tetragonal La₂Rh₃IrSn₄ (P4̄m2) by r2SCAN meta-GGA => ε_2 at 3 eV excluding the intraband (Drude) term 8.8, ε_2 at 5 eV excluding the intraband (Drude) term 7.6
η-Ti₃NiAl₂O by r2SCAN meta-GGA => ε_2 at 3 eV excluding the intraband (Drude) term 15, ε_2 at 5 eV excluding the intraband (Drude) term 10
orthorhombic TaIrAu (Imm2) by r2SCAN meta-GGA => ε_2 at 3 eV excluding the intraband (Drude) term 27, ε_2 at 5 eV excluding the intraband (Drude) term 14
hexagonal ScNi₆Si₄ (P6̄m2) by r2SCAN meta-GGA => ε_2 at 3 eV excluding the intraband (Drude) term 12, ε_2 at 5 eV excluding the intraband (Drude) term 9.4